Calculated properties

Compound & Space group & Case & Functional & V/N [Å³/atom] \\
\hline
Pt3Ni2CuAl6 & Cmmm, no. 65 & -1.5% biaxial strain in the (001) plane & PET-OMat-S (machine-learned potential) & 13.6 \\